Calculated properties

At the SG4 level, NaAgLi2ZrO4 [Cm, monoclinic] (remark: doubtful) shows a hole mass (harmonic mean over directions) of 2.743 m_e.

At the PBEsol level, Mg3Nb2O8 [C2/m] (-1.5% uniaxial strain along [001]) shows a lowest optical phonon at the zone centre (negative if imaginary) of 119.0 cm⁻¹.